DFT results

Q: What does MS0 give for the (100) surface of SnS (I4/m) (16.6 Å film) (remark: doubtful: it includes the strain energy of another functional's geometry)?
A: The surface energy σ is 0.07 J/m^2.

Task: estimate the DFT-r2SCAN result for the (110) surface plane of Ni₄Rh (No. 87) (11.9 Å film).
Answer: surface energy σ 2.59 J/m^2